We ran transition-state theory with Eckart tunneling on PW6B95-D3(BJ)//ωB97X-D3(BJ) on the gas-phase ligand exchange CrO2Cl2 + Al(N(CH3)2)3 → CrO2(N(CH3)2)Cl + Al(N(CH3)2)2Cl (remark: not checked against measurements; part of the path wasn't followed, so the barrier may be higher; overstated, as the saddle lies below the reactants) and found that its log10 k at 100 °C (high-pressure limit, k in cm³ molecule⁻¹ s⁻¹) is -11.1, its log10 k at 200 °C (high-pressure limit, k in cm³ molecule⁻¹ s⁻¹) is -12.0, its log10 k at 300 °C (high-pressure limit, k in cm³ molecule⁻¹ s⁻¹) is -12.6 and its log10 k at 400 °C (high-pressure limit, k in cm³ molecule⁻¹ s⁻¹) is -13.0. We ran r²SCAN molecular dynamics on one impact of a neutral 15 eV Ar atom on amorphous SiO₂ with Si-CH₃ at a density of 4.1 nm⁻² (incident along the normal, on a line that passes 0.98 Å from H 1.2 Å above the top and 1.54 Å from H 1.4 Å above the top, slab at 0 K, depths below the host's highest atom, negative above it) (remark: one trajectory, not a mean; a learned potential made the glass) and found that its projectile depth after 1.3 fs is -4.01 Å, its projectile depth after 8.8 fs is -3.38 Å, its projectile depth after 16.3 fs is -2.75 Å, its projectile depth after 25.3 fs is -2.07 Å, its projectile depth after 31.3 fs is -1.69 Å and its projectile depth after 35.8 fs is -1.43 Å. We ran r²SCAN+rVV10 on GaN(10-10) passivated by one OH on each outermost Ga and one H on each outermost N, with 1.0 HF per nm² adsorbed (0.99 nm² cell) (remark: a rebuilt layer, which a real surface needn't reach; from a provisional projection) and found that its mean ICOHP per F-Ga bond, added F with 1 Ga neighbors is -6.87 eV and its avg. F-Ga bond order from ICOBI, added F on 1 Ga is 0.62. We ran r²SCAN molecular dynamics on a primary knock-on tungsten atom in Se₂W (2H polytype, bonded to 6 Se, 150-atom cell at 0 K, at r2SCAN+rVV10's lattice, kicked along [-1 0.5 0.5 0.29], 24° from pointing at a bonded neighbour, on a line that passes 1.0 Å from the Se atom 2.3 Å ahead, one trajectory after a recoil of 35.7 eV) and found that its recoil atom kinetic energy after 95.71 fs is 3.65 eV, its recoil atom kinetic energy after 144.13 fs is 2.15 eV, its recoil atom kinetic energy after 210.34 fs is 0.32 eV, its recoil atom kinetic energy after 314.38 fs is 0.86 eV, its recoil atom kinetic energy after 471.88 fs is 0.70 eV and its recoil atom kinetic energy after 704.38 fs is 0.25 eV.